Simulation summary

With PBEsol, we obtain for WMo4As4P (space group Cm) (+2.4% biaxial strain in the (001) plane, other dimensions held) a mean distance to the nearest neighbour of 2.517 Å, a shortest distance from P to its first shell of neighbours of 2.463 Å and a longest distance from P to its first shell of neighbours of 2.523 Å.
Calculations on a two-dimensional structure of ZnIn2S4 with HSE06+D3(BJ) yield a theoretical smallest direct gap of 0.184 eV.
With SevenNet-l3i5 (machine-learned potential), we obtain for Ru3CoNi4 (space group P2/m) (+1.12% shear, axes [001] and [010]) an energy relative to the unstrained cell of 0.271 meV/atom and a shear stress of 0.650 GPa.
With PET-OMAD-S (machine-learned potential), we obtain for WVGe2 (space group Pmm2) a lowest optical phonon at the zone centre (negative if imaginary) of 106.1 cm⁻¹.
Calculations on 2H-SiC with PBE yield an energy relative to the zinc blende structure of 2.93 meV/atom.
With PET-OMAD-S (machine-learned potential), we obtain for Cu3Au-type Pd3Sn (remark: without LO-TO splitting) a top optical phonon of 203 cm⁻¹.
With PET-OMat-S (machine-learned potential), we obtain for LaZn2Pt3 (space group Cmmm) (under uniaxial strain of +1.6% in the [010] direction) an energy relative to the unstrained cell of 1.238 meV/atom and a uniaxial stress, positive in tension of 1.345 GPa.
Calculations on delafossite ScCuO2 (space group R-3m) (+2.4% uniaxial strain along [0001]) with PBEsol yield a static permittivity of 13.8.